Calculated properties

compound	space group	theory	magnetization M [Bohr magnetons per atom]
N2 O1 Zr2	P-3m1	r²SCAN	0.00
Na1 S3 Th2	P63/mmc	r²SCAN	0.00